Relaxed structures from a DFT study of the gas-phase ligand exchange TiF4 + GeH4 → TiHF3 + GeH3F

They can include metastable forms and fragments. Learned potentials proposed many of the starting structures.

The products' complex (4 F, 1 Ge, 4 H and 1 Ti atoms, singlet), relaxed in ωB97X-D3(BJ):
10
pbc="F F F"
Ti -0.73 1.36 -0.573
F 1.012 0.984 -0.708
F -0.605 -0.538 0.561
F -1.444 1.956 0.919
F -0.905 2.709 -1.674
Ge 0.883 -1.538 0.7
H 1.274 -1.872 -0.734
H 1.873 -0.672 1.468
H -1.725 0.35 -1.452
H 0.366 -2.738 1.494
